Calculated properties

- orthorhombic Cs<sub>4</sub>H<sub>2</sub>FBr in No. 47: PBEsol volume 34.6 Å³ per atom
- trigonal In<sub>2</sub>Al<sub>2</sub>N<sub>3</sub>P in No. 156: SevenNet-l3i5 (machine-learned potential) volume 14.7 Å³ per atom